Computed values

MnHfF6 (#148) by hybrid DFT (HSE06) -> heat of formation -3.60 eV atom⁻¹
Rb2TeO3 (P321), +1.5% biaxial strain in the (0001) plane, other dimensions held by HISS -> calculated smallest direct gap 5.510 eV, strain energy 1.974 meV atom⁻¹, avg. in-plane stress (+ = tension) 0.884 GPa